First-principles data

Formula & Space group & Method & Result \\
\hline
Mg2ZnSeS2 & Cmc21 & r2SCAN & spontaneous polarization 56.8 μC cm⁻²; upper limit of the energy barrier to polarisation reversal 96.4 meV per atom; upper bound on the polar well depth 96.4 meV per atom; ideal polarisation reversal field (upper limit) 28.8 MV/cm; energy of the nonpolar reference structure relative to the polar phase 96.4 meV per atom \\
Ca2MgAsP & Cmc2_1 & r2SCAN & spontaneous polarization 15.3 μC cm⁻²; upper limit of the energy barrier to polarisation reversal 76.3 meV per atom; upper bound on the polar well depth 76.3 meV per atom; ideal polarisation reversal field (upper limit) 57.3 MV/cm; energy of the nonpolar reference structure relative to the polar phase 76.3 meV per atom \\
AgBi2SbO6 & R3 & r2SCAN & spontaneous polarization 96.5 μC cm⁻²; upper limit of the energy barrier to polarisation reversal 126 meV per atom; upper bound on the polar well depth 8.8 meV per atom; ideal polarisation reversal field (upper limit) 55.4 MV/cm; energy of the nonpolar reference structure relative to the polar phase 8.8 meV per atom \\
Cd2P3Cl & C2/c & r2SCAN & spontaneous polarization 0.0 μC cm⁻² \\